First-principles data

At the SevenNet-l3i5 (machine-learned potential) level, orthorhombic Mo$_2$Si$_3$Ti in Amm2 shows a ΔH$_f$ of -0.53 eV atom⁻¹.
According to LAK, cubic Cr$_2$MnTi in F$\bar{4}$3m (remark: doubtful: a missing or small moment may come from starting with too little spin, or none) has a ΔH$_f$ of 0.47 eV atom⁻¹.
At the LDA level, NiSnSeS2 in C2/m (remark: doubtful: it includes the strain energy of another functional's geometry) shows a ΔH$_f$ of -0.31 eV atom⁻¹.
According to PBEsol, trigonal As$_2$BaSr$_2$ in P$\bar{3}$m1 has a ΔH$_f$ of -1.10 eV atom⁻¹.
At the PET-OMAD-S+D3(BJ) (machine-learned potential) level, rhombohedral LuRbTe$_2$ in R$\bar{3}$m shows a ΔH$_f$ of -1.16 eV atom⁻¹.
At the HSE06 level, Zr2HgI2Br2 in C2/m (remark: doubtful: it relaxed to a cell whose proportions differ from the given one's by over 8%) shows a ΔH$_f$ of -1.11 eV atom⁻¹.
At the HSE06 level, rhombohedral B$_2$CaO$_6$Si in R$\bar{3}$ shows a ΔH$_f$ of -2.79 eV atom⁻¹.
According to r2SCAN, trigonal N$_4$RuTiW$_2$ in P$\bar{3}$m1 has a ΔH$_f$ of -0.52 eV atom⁻¹.
According to PBEsol, monoclinic Ge$_4$Mg$_3$O$_{12}$Zn in C2 has a ΔH$_f$ of -2.05 eV atom⁻¹.
According to PBEsol, Ge3C in P-6m2 has a ΔH$_f$ of 0.58 eV atom⁻¹.
According to PBEsol, tetragonal Nb$_2$NiPt in I4/mmm has a ΔH$_f$ of -0.43 eV atom⁻¹.
According to HSE06, hexagonal AsRbZn in P$\bar{6}$m2 (remark: doubtful: it includes the strain energy of another functional's geometry) has a ΔH$_f$ of -0.52 eV atom⁻¹.
According to PBEsol, tetragonal AgAl$_5$Ti in P4/mmm has a ΔH$_f$ of -0.13 eV atom⁻¹.
According to PBEsol, alpha-AgGaO$_2$ in R$\bar{3}$m has a ΔH$_f$ of -1.30 eV atom⁻¹.
According to r2SCAN+rVV10, hexagonal NbNi$_6$Si in P$\bar{6}$m2 (remark: doubtful: it includes the strain energy of another functional's geometry) has a ΔH$_f$ of -0.28 eV atom⁻¹.
At the PBEsol level, monoclinic BrCl$_3$Sr$_4$Te$_2$ in Cm shows a ΔH$_f$ of -2.18 eV atom⁻¹.
According to MACE-MPA-0 (machine-learned potential), rhombohedral Li$_2$NbSe$_6$Ta in R3 has a ΔH$_f$ of -0.73 eV atom⁻¹.
At the AM05 level, tetragonal NiRh$_2$W in I4/mmm shows a ΔH$_f$ of -0.20 eV atom⁻¹.
According to SG4, CsMgZn3As3 in Pmm2 has a ΔH$_f$ of -0.34 eV atom⁻¹.
According to PBEsol, rhombohedral As$_3$GaIn$_4$Sb$_2$ in R3m has a ΔH$_f$ of -0.14 eV atom⁻¹.
According to MACE-MPA-0 (machine-learned potential), monoclinic As$_3$Hg$_2$SbSn$_2$ in C2 has a ΔH$_f$ of 0.03 eV atom⁻¹.
According to PBEsol, tetragonal Al$_3$Ni$_2$Pt in P4/mmm has a ΔH$_f$ of -0.76 eV atom⁻¹.
At the SevenNet-0 (machine-learned potential) level, rhombohedral CsI$_6$LaRb$_2$ in R3 shows a ΔH$_f$ of -1.69 eV atom⁻¹.
At the LAK level, monoclinic CdCo$_4$Hf$_2$ZnZr$_2$ in C2 (remark: doubtful: it includes the strain energy of another functional's geometry) shows a ΔH$_f$ of 0.00 eV atom⁻¹.